bare Cu(111) versus amorphous SiO2 with 4.1 OH per nm², initial uptake of tetrakis(tert-butoxo)hafnium after the inhibitor (dimethylamino)trimethylsilane (100 Pa; a layer with a one-molecule gap in each cell wherever it stays), precursor at 10 Pa | transition-state theory on rev-vdW-DF2//r2SCAN+rVV10 (no better than guessing on published processes) (remark: this method missed its lab check on sticking probabilities; first steps on ideal surfaces, not a film's selectivity; one patch of a glass that a learned potential made; the limits are for a further step that takes 1 s or no time; the slab has a lower form; this approach missed its lab check on selectivity; uptake on SiO2 may be too high) | lower limit of log10 of the uptake rate on Cu(111) over that on SiO2 (250 °C) 2.5 | upper limit of log10 of the uptake rate on Cu(111) over that on SiO2 (250 °C) 5.4